First-principles data

Calculations on intermetallic Hg7Sn (Fm-3m) with HSE06 hybrid DFT yield a formation energy of 0.0 eV per atom.
Calculations on BaScSb (barium scandium antimonide) (P4/nmm) with WC yield a formation energy of -0.9 eV per atom.